Calculated properties

[r²SCAN] trigonal Ge2SiC (11-20) surface (No. 156), 3.5 Å film: ionization potential (IP) = 4.58 eV
[PBE+D3(BJ)] WZ AlAs (10-10) surface, 10.3 Å film: ionization potential (IP) = 5.25 eV; vs expt.: AlAs (F-43m): ionisation energy 6 eV